Simulation summary

an extra Sr atom in amorphous HfO2 (charge +2, mean over cells) was studied in HSE06 on r2SCAN geometries (remark: not checked against measurements; a learned potential made the glass; a lower path may be missing; a saddle is unconfirmed; the glass settles at the lowest site, which raises the barrier), where its barrier for 10 Å migration out of its deepest site equals 6.25 eV.

Within r2SCAN+rVV10 on r2SCAN geometries, an extra Ag atom in amorphous SiOₓ with x = 1.5 (charge +1, mean over cells) (remark: not checked against measurements; the glass is a bond-switching model) is found to have a barrier for 10 Å migration out of its deepest site of 0.45 eV.

Within PBEsol on r2SCAN geometries, an extra Co atom in borophosphosilicate glass with three B and two P to 14 Si (charge +1, mean over cells) (remark: not checked against measurements; the glass is a bond-switching model) is found to have a barrier for 10 Å migration out of its deepest site of 1.58 eV.

Within r2SCAN+rVV10 on r2SCAN geometries, an extra Mo atom in amorphous Al3O3N (charge +2, mean over cells) (remark: not checked against measurements; a learned potential made the glass; a lower path may be missing) is found to have a barrier for 10 Å migration out of its deepest site of 3.56 eV.